First-principles data

Task: estimate the DFT-LDA result for polar orthorhombic (Pca21) ZrO2 with Sc on 12.5% of the cation sites and Mo on 6.25% of the cation sites (stress-free, one quasi-random Zr26Sc4Mo2O64 cell, uniform polarization reversal with the polar and spacer layers swapping roles) (remark: not checked against measurements).
Answer: energy of the reversed state relative to the start, with the dopants left in place 0.1 meV per formula unit and spontaneous polarization (half the charge switched along c) 54.0 μC/cm²

Task: estimate the r2SCAN meta-GGA result for Ti-alloyed polar Pca2₁ HfO2 with Ti on 6.25% of cation sites ((001) layer under equibiaxial strain of +1%, one Hf30Ti2O64 special quasi-random cell, domain-wall-free polarization reversal through the tetragonal phase) (remark: not checked against measurements; the tetragonal structure is no minimum here, so the path may pass by others).
Answer: energy of the reversed state relative to the start, with the dopants left in place 2.5 meV per formula unit and spontaneous polarization (half the charge switched along c) 46.1 μC/cm²

Task: estimate the DFT-LDA result for polar orthorhombic (Pca21) HfO2 with Be on 3.12% of the cation sites and compensating vacancies on 1.56% of the O sites ((001) layer under equibiaxial strain of +2%, one Hf31BeO63 special quasi-random cell, domain-wall-free polarization reversal through the tetragonal phase) (remark: not checked against measurements; the tetragonal structure is no minimum here, so the path may pass by others).
Answer: energy of the reversed state relative to the start, with the dopants left in place 2.6 meV per formula unit and spontaneous polarization (half the charge switched along c) 46.9 μC/cm²

Task: estimate the DFT (PBEsol) result for polar orthorhombic (Pca21) HfO2 with Sr on 6.25% of the cation sites and W on 6.25% of the cation sites (stress-free, one quasi-random Hf28Sr2W2O64 cell, uniform polarization reversal with the polar and spacer layers swapping roles) (remark: not checked against measurements).
Answer: energy of the reversed state relative to the start, with the dopants left in place -6.3 meV per formula unit and spontaneous polarization (half the charge switched along c) 52.9 μC/cm²

Q: What does DFT-LDA give for Y/Cl co-substituted polar orthorhombic ZrO2, Y at 6.25% of the cation sublattice and Cl at 3.12% of the anion sublattice (at zero stress, one Zr30Y2O62Cl2 SQS realization, spatially uniform switching, roles of polar and spacer layers exchanged) (remark: not checked against measurements)?
A: The energy of the reversed state relative to the start, with the dopants left in place is 60.2 meV per formula unit and the spontaneous polarization (half the charge switched along c) is 48.0 μC/cm².

Task: estimate the r2SCAN meta-GGA result for Hf0.5Zr0.5O2 (polar orthorhombic, No. 29) doped with Ca and Ta on 6.25% and 12.5% of the cation sites respectively (zero stress, single Hf13Zr13Ta4Ca2O64 SQS, homogeneous polarization switching via the tetragonal phase) (remark: not checked against measurements; the tetragonal structure is distorted).
Answer: energy of the reversed state relative to the start, with the dopants left in place -14.7 meV per formula unit and spontaneous polarization (half the charge switched along c) 50.6 μC/cm²

Task: estimate the r2SCAN+rVV10 result for ZrO2 (polar orthorhombic, No. 29) doped with La and Ta on 6.25% and 6.25% of the cation sites respectively ((001) layer under equibiaxial strain of +2%, one Zr28La2Ta2O64 special quasi-random cell, domain-wall-free polarization reversal through the tetragonal phase) (remark: not checked against measurements; the tetragonal structure is distorted).
Answer: energy of the reversed state relative to the start, with the dopants left in place -6.9 meV per formula unit and spontaneous polarization (half the charge switched along c) 42.0 μC/cm²

Q: What does DFT (PBEsol) give for Ce-alloyed polar Pca2₁ HfO2 with Ce on 12.5% of cation sites ((001) film, -2% biaxial strain, Hf28Ce4O64 SQS cell, homogeneous polarization switching via Pbcm with O crossing the cation planes) (remark: not checked against measurements)?
A: The energy of the reversed state relative to the start, with the dopants left in place is -0.2 meV per formula unit and the spontaneous polarization (half the charge switched along c) is 71.5 μC/cm².

Task: estimate the DFT-LDA result for ZrO2 (polar orthorhombic, No. 29) doped with Mg and Nb on 3.12% and 6.25% of the cation sites respectively (at zero stress, one Zr29Nb2MgO64 SQS realization, spatially uniform switching, roles of polar and spacer layers exchanged) (remark: not checked against measurements).
Answer: energy of the reversed state relative to the start, with the dopants left in place -1.3 meV per formula unit and spontaneous polarization (half the charge switched along c) 56.5 μC/cm²